{"formula": "YThCrCoSi4", "sg": "Pmmn", "case": "(013) surface", "xc": "r2SCAN meta-GGA", "specific surface energy [J/m^2]": 1.63}
{"formula": "SrCo2Rh3", "sg": "P6/mmm", "xc": "r2SCAN meta-GGA", "total magnetic moment per atom [μB per atom]": 0.00}
{"formula": "hexagonal ScRe₂Os₂B₃C₂", "sg": "P6₃/mmc", "case": "(202̄3) surface plane", "xc": "r2SCAN meta-GGA", "specific surface energy [J/m^2]": 2.97}
{"formula": "orthorhombic Li₂PdS₂", "sg": "Immm", "xc": "r2SCAN meta-GGA", "enthalpy of formation [eV per atom]": -1.00}